Simulation summary

Task: estimate the scalar-relativistic PBE0 result for a free pair of neutral manganese and strontium atoms (collision treated classically, repulsive wall only, lowest state found, as a function of relative translational energy) (remark: not checked against measurements).
Answer: transport cross-section σtr at E = 100 eV 3.79 Å², transport cross-section σtr at E = 300 eV 2.39 Å², transport cross-section σtr at E = 1000 eV 1.32 Å² and transport cross-section σtr at E = 3000 eV 0.663 Å²

Task: estimate the HSE06 hybrid DFT result for Ir on Si's site in alpha-quartz SiO2 [P3221] (charge 0, spin 3/2, about C1 symmetry, nucleus: O with 2 Si at 1.60 to 1.61 Å, 4.1 Å from the atom with the most spin).
Answer: smallest-magnitude principal value of the ¹⁷O hyperfine tensor -0.22 MHz, intermediate-magnitude principal value of the ¹⁷O hyperfine tensor -0.42 MHz, oxygen-17 hyperfine interaction tensor eigenvalue farthest from zero -2.50 MHz and core spin-polarisation contribution to A_iso(¹⁷O) 0.54 MHz

Task: estimate the rev-vdW-DF2 result for CH3CH2CH2C* dissociation to CH3CH2CHC* + H* at the (110) surface of molybdenum.
Answer: carbon-hydrogen distance in the activated complex (bond being broken) 1.58 angstrom, magnitude of the imaginary vibrational wavenumber at the saddle point, slab kept rigid 902 1/cm, net charge on the adsorbate at the saddle point (Bader partitioning) -1.06 e and zero-point energy correction to the forward activation energy -0.15 eV

Task: estimate the LAK on r²SCAN geometries result for an In atom (bonded to 6 O; to 5 O without the defect; 2.75 Å from the defect) at interstitial H (charge -1; as a hydroxyl; nearest metals Zn at 2.3 Å, Zn at 2.4 Å, In at 2.5 Å, In at 2.7 Å and In at 3.3 Å) in amorphous phase of In-Ga-Zn-O with 2:1:2 cation stoichiometry (remark: such values missed their lab check, which had only other elements; a learned potential made the glass; metals trap two of the electrons, and in HSE06 such forms are almost never as stable as charge +1; includes a lasting rearrangement of the glass).
Answer: ¹¹⁵In nuclear quadrupole coupling constant (C_Q) 180 MHz

Q: What does HSE06-D3(BJ)//r²SCAN+rVV10 give for tetrakis(dimethylamido)titanium adsorbed on a full inhibitor layer of bis(dimethylamino)dimethylsilane (bound by SiMe2(NMe2)2 + H* → SiC4H12N* + C2H7N; 2.0 per nm²) on amorphous TiO2 with 4.1 OH/nm² (1.46 nm² of surface per supercell) (remark: not checked against measurements; one patch of a glass that a learned potential made)?
A: The molecular adsorption energy, E(surface + molecule) − E(surface) − E(molecule) is -0.99 eV.

Task: estimate the rev-vdW-DF2 result for a CH2C(O)CHCCH surface species on ScSi(010) with Sc and Si in the topmost layer (axis lengths c < a < b).
Answer: smallest bond length between C of the adsorbate and Si of the surface 1.96 angstrom, smallest bond length between C of the adsorbate and Sc of the surface 2.33 angstrom, smallest bond length between O of the adsorbate and Sc of the surface 1.99 angstrom, longest intra-adsorbate C-C bond length 1.45 angstrom and C-O bond length of the adsorbed species 1.33 angstrom

Task: estimate the ωB97M-V//r²SCAN+rVV10 result for the reaction O-H* + Ru(EtCp)(dmpd) → O-Ru(dmpd)* + EtCpH (Ru(EtCp)(dmpd) = (2,4-dimethylpentadienyl)(ethylcyclopentadienyl)ruthenium) on amorphous Al2O3 with 7.2 OH per nm² (1.11 nm² cell) (remark: not checked against measurements; one patch of a glass that a learned potential made; the slab has a lower form).
Answer: reaction energy from the separated reactants to the adsorbed products 0.59 eV, ΔE, separated reactants → separated products 1.78 eV and E_des of the gaseous product 1.19 eV

Q: What does HSE06 ΔSCF on r²SCAN+rVV10 geometries give for a C atom (bonded to H and 2 C; C-C 1.39 to 1.40 Å; one of 2 alike) of gaseous aniline (in the isolated-molecule limit)?
A: The C 1s ionization potential (IP, relative to vacuum, aligned to one experimental line) is 289.91 eV and the EB(C 1s) − EB(C 1s of C bonded to 4 H in gas-phase CH4) is -0.93 eV.

Task: estimate the HSE06 hybrid DFT result for the point defect Rh(i) in β-Si3N4 (overall spin moment 2 μB when the defect charge is +1, 1 μB when it is 0) (remark: such energies were too low in their lab check).
Answer: vertical photoluminescence energy for electron capture at charge +1 1.83 eV, vertical electron photoionization energy of the defect in charge state 0 3.48 eV, vertical emission energy for radiative capture of a hole by the defect in charge state 0 2.29 eV and vertical excitation energy from the VBM to the defect level, initial charge state +1 3.94 eV

Task: estimate the PBE0-D3(BJ)/SMD//B3LYP-D4 result for Si-N bond breaking by H2O (aqueous, Si3N4 cluster model Si(NH2)2F-NHSiH3) (neat H₂O, associative path, 2 added explicit H₂O) (remark: this method missed its lab check).
Answer: ΔG(INT4) vs. separated reactants (adduct, 25 °C) 8.7 kJ/mol, Gibbs energy change from the separated reactants to the fifth transition state (Si–N bond rupture) at 25 °C 29.6 kJ/mol and product-complex free energy at 25 °C, referenced to the free reactants -58.7 kJ/mol

Task: estimate the LC-ωPBE-D3(BJ)/SMD//B3LYP-D4 result for the aqueous cleavage of the Si-Ge bond of SiH2(OH)-Ge(SiH3)3 (a cluster model of SiGe) by HF2⁻ (3 further explicit waters, etchant at 1 mol/L, associative path) (remark: this method missed its lab check; rough, as its top isn't a saddle; ωB97M-V's barriers for Ge and SiGe are far above those from measured etch rates).
Answer: Gibbs free energy of activation ΔG‡ at 25 °C for the greatest climb from the reactants or any previously reached minimum 62.9 kJ/mol and log10 of the reaction rate per bond in 1/s from the Eyring equation at 25 °C with 1 M etchant 1.8

Task: estimate the RPBE on rescaled rev-vdW-DF2 geometries result for P in place of one Rh atom 2.2 Å below the stepped Rh(211) surface (remark: the same calculation in rev-vdW-DF2 missed its lab check on pure metals).
Answer: E_subst for P replacing Rh, with μ(P) = E(PH3, gas) − (3/2)E(H2, gas) and μ(Rh) = E(solid Rh) per atom -0.39 eV and impurity segregation energy, E(this site) − E(same site type 4.5 Å deep) -0.50 eV